ZnAlON in Pmc21 was studied in r2SCAN meta-GGA, where its calculated density equals 4.61 g/cm3, its decomposition energy (negative if stable) equals -10 meV per atom and its cohesive energy E$_{c}$ equals 4.86 eV/atom.

Within r²SCAN+rVV10, GaSr$_{3}$P$_{3}$ in Cmce is found to have a calculated density of 3.82 g/cm3, a decomposition energy (negative if stable) of -47 meV per atom and a cohesive energy E$_{c}$ of 3.98 eV/atom.

Within r2SCAN meta-GGA, La2Zn3Al6 in P-62m is found to have a calculated density of 4.77 g/cm3, a decomposition energy (negative if stable) of 28 meV per atom, a cohesive energy E$_{c}$ of 3.50 eV/atom and a Fermi-level density of states of 0.26 per eV per atom.

SnPd$_{5}$Te$_{2}$ in I4/mmm was studied in r2SCAN meta-GGA, where its calculated density equals 9.20 g/cm3, its decomposition energy (negative if stable) equals -1 meV per atom, its cohesive energy E$_{c}$ equals 3.99 eV/atom and its Fermi-level density of states equals 0.38 per eV per atom.